| Formula | Space group | Functional | Elastic constant (C11) [GPa] | Elastic constant (C12) [GPa] | Elastic constant (C13) [GPa] | Elastic constant (C33) [GPa] | Elastic constant (C44) [GPa] | Elastic constant (C14) [GPa] |
|---|---|---|---|---|---|---|---|---|
| ZrTa(PO4)3 | R3c | r2SCAN | 216 | 110 | 85.5 | 76.9 | 57.3 | -15.5 |